DFT results

Task: estimate the PBEsol+DMFT result for bcc Fe.
Answer: largest long-lived d-shell local moment in the paramagnetic state 1.633 μ_B and largest instantaneous d-shell moment m_inst 2.273 μ_B